crystal; symmetry; system; functional; remark; result; expt.
Pt2IrAg; C2/m; -; PW91; -; "DOS within ~0.2 eV of EF 1.406 states/eV per atom; mean carrier speed at the Fermi energy 2.582 10⁵ m/s"; -
ZrNbN2; #187; -; LDA; -; "DOS within ~0.2 eV of EF 0.370 states/eV per atom; mean carrier speed at the Fermi energy 4.420 10⁵ m/s"; -
ordered FeSe0.5Te0.5; #164; -; PW91; doubtful; DOS within ~0.2 eV of EF 1.068 states/eV per atom; -
Ni2In-type Cu2In; -; -; PBEsol; -; DOS within ~0.2 eV of EF 0.177 states/eV per atom; -
CoFe; #141; -; r2SCAN; -; "DOS within ~0.2 eV of EF 0.915 states/eV per atom; mean carrier speed at the Fermi energy 3.069 10⁵ m/s; DOS spin polarization near EF -72.81 %; largest on-site spin moment 2.763 μ_B"; CoFe (Pm-3m): ordered moment 2.9 μB (for Fe, ordered alloy, neutron diffraction and magnetometer)
ordered TiCl1.5I1.5; #6; +0.75% strain applied along the [010] axis; PBE+D3(BJ); doubtful; "DOS within ~0.2 eV of EF 0.505 states/eV per atom; DOS spin polarization near EF 32.63 %"; -
cubic perovskite CdTiO3; Pm-3m; on the lattice of EuTiO3; PBE; doubtful; DOS within ~0.2 eV of EF 0.025 states/eV per atom; -
GdRh5; P6/mmm; on the lattice of GdCo5; PBEsol; -; "DOS within ~0.2 eV of EF 0.882 states/eV per atom; DOS spin polarization near EF 2.96 %"; -
A15 Nb3Al; Pm-3n; -3% biaxial strain in the (001) plane; RPBE; -; DOS within ~0.2 eV of EF 1.182 states/eV per atom; -
Hg2B; #136; -; SCAN; -; DOS within ~0.2 eV of EF 0.331 states/eV per atom; -
PbGe; #216; -; r2SCAN; -; DOS within ~0.2 eV of EF 0.149 states/eV per atom; -
zinc germanium nitride (ZnGeN2); #187; lattice parameters set to ZnSiN2 values; PBE+D3(BJ); doubtful; DOS within ~0.2 eV of EF 0.278 states/eV per atom; -
PbSrRu2O6; #225; lattice parameters set to BaSrRu2O6 values; PBEsol; -; "DOS within ~0.2 eV of EF 0.512 states/eV per atom; DOS spin polarization near EF 13.89 %; largest on-site spin moment 1.154 μ_B"; -
TaSi4C5; #160; lattice parameters set to GeSi4C5 values; GFN1-xTB (tight binding); -; DOS within ~0.2 eV of EF 0.296 states/eV per atom; -
Ti2VCN2; #164; -; PW91; doubtful; DOS within ~0.2 eV of EF 0.475 states/eV per atom; -
zinc tin arsenide (ZnSnAs2); #160; -; PBEsol+D3(BJ); -; "DOS within ~0.2 eV of EF 0.063 states/eV per atom; total energy with respect to the I-42d structure 32.57 meV atom⁻¹"; -